Within r2SCAN+rVV10, CoMnAsF [P4/nmm] is found to have an average volume per atom of 13.1 Å3/atom. Within r2SCAN meta-GGA, V2Ti3N5 [P2/c] is found to have an average volume per atom of 9.3 Å3/atom. Within r2SCAN meta-GGA, Ti7Co5B6 [P6/mmm] is found to have an average volume per atom of 10.8 Å3/atom. Within r2SCAN+rVV10, Zn4As2Se [C2] is found to have an average volume per atom of 20.8 Å3/atom.